{"compound": "orthorhombic CaTiO3(001) surface", "system": "5.3 Å thick", "method": "r2SCAN meta-GGA", "ionization potential [eV]": 6.2}
{"compound": "NbCoGe(100) surface", "space_group": "Pnma, orthorhombic", "system": "9.4 Å thick", "method": "DFT (PBEsol)", "vacuum work function [eV]": 4.8}